DFT results

[PBEsol] amorphous SiO₂ surface with 4.1 OH groups per nm², band of the symmetric Si-Cl stretch of Cl bonded to Si (mixed with the skeletal bend at Si bonded to two Cl, O and Si; Si-Si stretch of Si bonded to three Cl and Si; the lower in wavenumber of 2 such; one mode per cell) at the reacting site after the step O-H* + Si2Cl6 → O-Si(SiCl3)Cl2* + HCl (SiCl3 = trichlorosilyl), 1.5 nm² cell (remark: one small patch, and a learned potential made the glass; the product may have lower forms): mean length of the bonds involved in the stretch = 2.045 Å